Calculated properties

1. ordered Rb0.5Na0.5CeS2 [Imma, #74]: HSE06 theoretical direct gap Eg^dir 2.48 eV
2. ordered SrTe0.5Se0.25S0.25 [P2/m, #10]: HSE06 theoretical direct gap Eg^dir 2.45 eV, theoretical energy gap including spin-orbit interaction 2.19 eV, theoretical lowest direct energy gap with spin–orbit effects 2.19 eV
3. calcium acid pyrophosphate [C2/c, #15]: HSE06 theoretical direct gap Eg^dir 7.72 eV, theoretical energy gap including spin-orbit interaction 7.70 eV
4. O8P2Rb2U [P-3, #147]: HSE06 theoretical direct gap Eg^dir 3.52 eV
5. TlFeIrO6 [P312]: r2SCAN+U theoretical direct gap Eg^dir 0.27 eV, theoretical energy gap including spin-orbit interaction 0.10 eV
6. Cs4Fe2S5 [P-1, #2]: HSE06 theoretical direct gap Eg^dir 2.57 eV
7. SnF2 [Cc]: HSE06 theoretical direct gap Eg^dir 4.15 eV, theoretical energy gap including spin-orbit interaction 3.99 eV, theoretical lowest direct energy gap with spin–orbit effects 4.13 eV
8. CdAlSbTe [R3m]: GW (G0W0 from r2SCAN) theoretical direct gap Eg^dir 2.00 eV, quasi-particle pole strength at the valence band top 0.78, quasiparticle residue at the bottom of the conduction band 0.79, theoretical energy gap including spin-orbit interaction 1.77 eV, theoretical lowest direct energy gap with spin–orbit effects 1.77 eV
9. ordered Rb0.5K0.5HBr2 [I422, #97]: HSE06 theoretical direct gap Eg^dir 5.73 eV, theoretical energy gap including spin-orbit interaction 5.55 eV, theoretical lowest direct energy gap with spin–orbit effects 5.55 eV
10. C14H32N6 [P-1, #2]: HSE06 theoretical direct gap Eg^dir 5.38 eV, theoretical energy gap including spin-orbit interaction 5.21 eV
11. CaAl2Se4 [P4/nbm]: HSE06 theoretical direct gap Eg^dir 3.79 eV, theoretical energy gap including spin-orbit interaction 3.42 eV
12. BaCuLaSe3 [Cmcm, #63]: HSE06 theoretical direct gap Eg^dir 2.22 eV, theoretical energy gap including spin-orbit interaction 1.91 eV
13. Sr(BF4)Br [Pmn21]: r2SCAN theoretical direct gap Eg^dir 5.62 eV
14. Cs2F5Sc [P4/mmm, #123]: r2SCAN theoretical direct gap Eg^dir 7.27 eV
15. Ce2Hf2O5S2 [I4/mmm]: HSE06 theoretical direct gap Eg^dir 2.49 eV
16. H6KNa5 [C2/m, #12]: HSE06 theoretical direct gap Eg^dir 4.56 eV, theoretical energy gap including spin-orbit interaction 4.47 eV
17. Co2MgO6Sb [R3, #146]: r2SCAN+U theoretical direct gap Eg^dir 2.85 eV, theoretical energy gap including spin-orbit interaction 2.72 eV
18. MnS2Se2Ti2 [C2/m, #12]: HSE06 theoretical direct gap Eg^dir 0.63 eV
19. PdClF3 [P1]: HSE06 theoretical direct gap Eg^dir 0.62 eV
20. F8GaRbSn2 [P-1, #2]: r2SCAN+rVV10 theoretical direct gap Eg^dir 3.69 eV, theoretical energy gap including spin-orbit interaction 3.62 eV
21. BiCrS3 [P21/m]: HSE06 theoretical direct gap Eg^dir 1.17 eV, theoretical energy gap including spin-orbit interaction 1.02 eV
22. Na3O4Pu [Cmmm, #65]: r2SCAN theoretical direct gap Eg^dir 1.26 eV, theoretical energy gap including spin-orbit interaction 1.21 eV
23. CH4N6 [P21/c]: r2SCAN+rVV10 theoretical direct gap Eg^dir 4.33 eV
24. HfNd2Rb2S6 [C2/m, #12]: r2SCAN+rVV10 (remark: 4f levels left out) theoretical direct gap Eg^dir 2.53 eV, theoretical energy gap including spin-orbit interaction 2.32 eV, theoretical lowest direct energy gap with spin–orbit effects 2.52 eV
25. O9P3Sb [C222_1, #20]: r2SCAN theoretical direct gap Eg^dir 5.35 eV, theoretical energy gap including spin-orbit interaction 5.07 eV
26. BaF8HgPb2 [Pmmm, #47]: HSE06 theoretical direct gap Eg^dir 4.07 eV, theoretical energy gap including spin-orbit interaction 3.93 eV, theoretical lowest direct energy gap with spin–orbit effects 3.98 eV
27. O7P2RbTi [P2_1/c, #14]: HSE06 theoretical direct gap Eg^dir 3.11 eV
28. BaGeO6Po [P-6c2, #188]: HSE06 theoretical direct gap Eg^dir 3.25 eV, theoretical energy gap including spin-orbit interaction 3.02 eV, theoretical lowest direct energy gap with spin–orbit effects 3.28 eV
29. Ag2InF5 [Cmcm]: HSE06 theoretical direct gap Eg^dir 3.15 eV, theoretical energy gap including spin-orbit interaction 2.96 eV
30. F6MgPd [R-3, #148]: HSE06 theoretical direct gap Eg^dir 4.22 eV, theoretical energy gap including spin-orbit interaction 4.22 eV
31. Rb3Na2Cl3F2 [I4/mmm]: HSE06 theoretical direct gap Eg^dir 6.24 eV, theoretical energy gap including spin-orbit interaction 6.19 eV
32. O7Pb2Y2 [Fd-3m, #227]: HSE06 theoretical direct gap Eg^dir 2.32 eV, theoretical energy gap including spin-orbit interaction 2.27 eV, theoretical lowest direct energy gap with spin–orbit effects 2.27 eV